Calculated properties

compound, space group, case, method, mean outward displacement of first-shell atoms from the defect site [Å], largest host-atom relaxation distance [Å]
NbPdTiZn, "P4mm, no. 99", "neutral point defect Ti(Pd), supercell of 32 atoms", r2SCAN, 0.024, 0.143
CaY2Cu6, P6/mmm, "neutral Y vacancy, 27-atom cell", r2SCAN, -0.248, 0.524
BaMgPF, P4/nmm, "neutral Mg vacancy, 64-atom cell", r2SCAN, 0.068, 0.071
MgZn5S5Te, P3m1, "neutral Zn vacancy (site 2 of 5), 48-atom cell", r2SCAN, -0.018, 0.176